Computed values

Compound; Space group; Case; Method; Remark; Surface energy [J/m²]; experimental value
MgZn3Te4 (magnesium zinc telluride); I-42m; (103) slab; r²SCAN; -; 0.5; -
La8Sc7SbO24; P-1; (1-10) slab; r²SCAN; -; 1.0; -
Ru2O5; C2/c; (100) surface; r²SCAN; -; 1.1; -
BiGe3Te6; P-1; (101) slab; r2SCAN+rVV10; perhaps lowered by a distortion; 0.3; -
Ni8Si (nickel silicide); I4/mmm; (211) slab; r²SCAN; -; 2.4; -
Nb6Cr7 intermetallic; R-3m; (10-14) slab; r²SCAN; -; 2.5; -
Li4MgHg intermetallic; P2_1/m; (010) slab; r²SCAN; -; 0.7; -
Ag2In2TeSe3; C2; (001) surface; r²SCAN; -; 0.3; -
double perovskite Ba2InNbO6; -; (210) slab; r2SCAN+rVV10; -; 1.5; -
Ti3Zn2N; P4132; (111) surface; r²SCAN; -; 2.1; -
YMn2Si2; I4/mmm; (105) surface; r²SCAN; -; 1.8; -
Nb6RuPd intermetallic; Pm-3; (321) slab; r²SCAN; -; 2.6; -
Mg7NiIn8F40 (magnesium nickel indium fluoride); P-1; (11-1) slab; r²SCAN; -; 0.7; -
Cr3C2 (chromium carbide); Cmcm; (131) slab; r2SCAN+rVV10; -; 2.6; -
MgCd2Te3 (magnesium cadmium telluride); Cc; (010) slab; r2SCAN+rVV10; -; 0.4; -
NaCuTe (sodium copper telluride); P6_3/mmc; (10-13) slab; r²SCAN; -; 0.4; -
Ga3SiCN3; Pmn2_1; (010) slab; r2SCAN+rVV10; -; 2.3; -
Ge2TeSe; R-3m; (10-17) slab; r²SCAN; perhaps lowered by a distortion; 0.2; -
RbGa7 intermetallic; R-3m; (01-12) slab; r²SCAN; -; 0.5; -
hcp Zr; -; (20-21) slab; r2SCAN+rVV10; -; 2.0; Zr (α (hcp), P63/mmc): mean surface energy 1.9 J/m²
YSc2O4 (yttrium scandium oxide); Cmmm; (130) slab; r2SCAN+rVV10; -; 0.5; -
BaSr2In6O12 (barium strontium indium oxide); P-6; (10-10) slab; r²SCAN; -; 1.1; -
Y8CrNi8Bi7 intermetallic; F-43m; (110) slab; r²SCAN; -; 1.2; -
M'-GdTaO4; -; (010) slab; r²SCAN; -; 0.8; -
La2Pd4Al3 intermetallic; Cmce; (150) slab; r²SCAN; -; 1.2; -
Mg3MoO6 (magnesium molybdenum oxide); R-3; (01-12) slab; r2SCAN+U; -; 1.1; -
Ru5Si3 (ruthenium silicide); Pbam; (031) slab; r²SCAN; -; 2.3; -
Lu5NiPb3 intermetallic; P6_3/mcm; (21-30) slab, spin polarisation off; r2SCAN+rVV10; -; 1.3; -
Sc4As3Se; Cmmm; (201) slab; r2SCAN+rVV10; -; 0.8; -
PbTi2O6 (lead titanium oxide); C2/m; (10-1) slab; r²SCAN; -; 0.8; -
CaGeO3; Cmcm; (132) slab; r²SCAN; -; 0.9; -
HfO2; Pca21; (111) surface; r2SCAN+rVV10; may be polar; 1.9; -